1. Cd$_3$InTa$_2$Pd$_{18}$ (I4mm): PET-OMAD-S (machine-learned potential) elastic constant C44 81.83 GPa, Poisson's ratio (Hill average) 0.331, longitudinal speed of sound in a polycrystal 4.548 km/s, transverse speed of sound in a polycrystal 2.286 km/s, elastic Debye temperature 307.2 K
2. C$_6$H$_{11}$AuCl$_2$S$_3$ (P2$_1$2$_1$2$_1$), uniaxial [001] strain of +2%: HSE06+D3 longest distance from H to its first shell of neighbours 1.095 Å
3. SiHI3 (P63), at 2 GPa: HSE06+D3 theoretical band gap 4.12 eV
4. Li3AuS2 (R32): SG4 (remark: without LO-TO splitting) highest zone-center phonon frequency 481 cm⁻¹
5. Mg$_2$Y$_3$Sn (P$\bar{3}$m1): GGA-PBEsol (remark: without LO-TO splitting) highest zone-center phonon frequency 235 cm⁻¹
6. LiZnCdGaSe$_4$ (I$\bar{4}$), ε$_{biax}$ = +2.25% in the (110) plane: HSE lattice constant c 11.56 Å, density 4.670 g/cm³, mean distance to the nearest neighbour 2.486 Å, shortest distance from Li to its first shell of neighbours 2.571 Å, longest distance from Li to its first shell of neighbours 2.613 Å, strain normal to the (110) plane -1.736 %
7. Fe3Al2Si4 (Cmcm): HSE density of states within about 0.4 eV of the Fermi level 0.136 states/eV per atom
8. ZnMoF$_6$ (R$\bar{3}$): N12 (remark: doubtful: it includes the strain energy of another functional's geometry) formation energy -2.44 eV per atom